Calculated properties

With B2GP-PLYP-D3(BJ)//ωB97X-D3(BJ), we obtain for the Se⁻ + Cl channel of DEA to gaseous SeCl (remark: not checked against measurements) a thermodynamic threshold (T = 0 K) of 0.68 eV.

With CCSD(T)//ωB97X-D3(BJ), we obtain for the gas-phase ion-pair formation e⁻ + TiMeCl → TiMe⁺ + Cl⁻ + e⁻ (remark: not checked against measurements) a thermodynamic threshold (T = 0 K) of 7.93 eV.

With CCSD(T)//ωB97X-D3(BJ), we obtain for the PF₂ + O⁻ channel of DEA to gaseous POF₂ (remark: not checked against measurements) a thermodynamic threshold (T = 0 K) of 3.71 eV.

With B2GP-PLYP-D3(BJ)//ωB97X-D3(BJ), we obtain for the gas-phase ion-pair formation e⁻ + MoCp2(OH) → MoCp(OH)⁺ + Cp⁻ + e⁻ (remark: not checked against measurements) a thermodynamic threshold (T = 0 K) of 7.72 eV.

With r2SCAN-D4//ωB97X-D3(BJ), we obtain for MoCl₂⁻ formation by electron attachment to gas-phase MoHCl₂ with loss of a neutral hydrogen atom (remark: not checked against measurements) a thermodynamic threshold (T = 0 K) of 0.15 eV.

Calculations on the gas-phase dissociative electron attachment e⁻ + SnMeI → SnI + CH3⁻ with B2GP-PLYP-D3(BJ)//ωB97X-D3(BJ) (remark: not checked against measurements) yield a thermodynamic threshold (T = 0 K) of 2.30 eV.

With PBE0-D3(BJ)//ωB97X-D3(BJ), we obtain for the gas-phase dissociative electron attachment e⁻ + CH2OMe → CH3OCH⁻ + H (parent molecule: methoxymethyl radical) (remark: not checked against measurements) a thermodynamic threshold (T = 0 K) of 3.77 eV.

With r2SCAN-D4//ωB97X-D3(BJ), we obtain for the gas-phase dissociative ionization e⁻ + ZnMe(SMe) → Zn(SMe)⁺ + CH3 + 2 e⁻ (remark: not checked against measurements) a thermodynamic threshold (T = 0 K) of 10.80 eV.